a near-interface interstitial H atom in the Si3N4-on-GaN(1-100) stack (5.8 Å into the GaN from interface 2, bonded to 1 Ga + 1 N at charge +1, bonded to 3 Ga at charge -1) was studied in HSE06 (remark: one site in one model; one charge is only metastable; the H stays a proton, with its electrons on the stack's own atoms; this method missed its lab check), where its E_t − E_v (+1/0), GaN equals 3.52 eV, its energy from the +1/0 defect transition level up to the GaN CBM equals -0.31 eV, its (+1/0) charge transition level above the a-Si3N4 VBM equals 2.55 eV and its E_CBM(a-Si3N4) − ε(+1/0) equals 1.89 eV.
Within TASK, interstitial H near the interface of SiO2 with GaN of either polarity (1.8 Å into the amorphous SiO2 from interface 1, the Ga face, (0001), of GaN against SiO2, bonded to 1 O at charge +1, bonded to 1 Ga at charge -1) (remark: one site in one model; the same calculation in HSE06 missed its lab check) is found to have an E_t − E_v (+1/-1), GaN of 1.80 eV.
Within HSE06, V_Al near the interface of coherently strained Al0.25Ga0.75N on GaN(0001) (Al0.25Ga0.75N side of interface 2, which is the N-polar (000-1) face of GaN, 1.0 Å in, 4 N nearest neighbours) (remark: one site in one model; a metastable level; a broken-symmetry spin state; this method missed its lab check) is found to have an E_t − E_v (+1/0), GaN of 0.69 eV, an energy from the +1/0 defect transition level up to the GaN CBM of 2.52 eV, an E_t − E_v (+1/0), Al0.25Ga0.75N of 0.91 eV and an energy from the +1/0 defect transition level up to the Al0.25Ga0.75N CBM of 2.81 eV.
Within r2SCAN, a Ga vacancy near the Al2O3/GaN(0001) interface (3.4 Å into the GaN from its (0001) gallium-face interface with Al2O3 (interface 1)) (remark: one site in one model; one charge is only metastable; the defect moves or rebonds away from this site; includes a wider rearrangement of the stack; the same calculation in HSE06 missed its lab check) is found to have an E_t − E_v (+4/+3), GaN of -0.12 eV and an E_t − E_v (+2/+1), GaN of 2.46 eV.
Within TASK, Al2SiO5/GaN(0001) with N_O near the interface (a-Al2SiO5 on Ga-face GaN(0001), interface 1, 0.8 Å into the a-Al2SiO5, 2 Al + 1 Ga neighbours) (remark: one site in one model; not converged with the cell's size; the same calculation in HSE06 missed its lab check) is found to have an E_t − E_v (+2/0), GaN of 0.61 eV.
an O vacancy near the interface of HfO2 on GaN(0001) (3.9 Å into the amorphous HfO2 from interface 2, the N face, (000-1), of GaN against HfO2, at a site bonded to 4 Hf) was studied in HISS (remark: one site in one model; a metastable level in HSE06; the same calculation in HSE06 missed its lab check), where its E_t − E_v (+1/0), GaN equals 3.08 eV.
Within HISS, gallium vacancy in the vicinity of the interface between a pseudomorphic Al0.5Ga0.5N layer and GaN(0001) (d = 6.2 Å from interface 1 into GaN, (0001) Ga-face of GaN abutting Al0.5Ga0.5N, NN: 4 N) (remark: one site in one model; a metastable level in HSE06; the defect moves or rebonds away from this site; a broken-symmetry spin state; the same calculation in HSE06 missed its lab check) is found to have an E_t − E_v (+2/+1), GaN of 0.36 eV.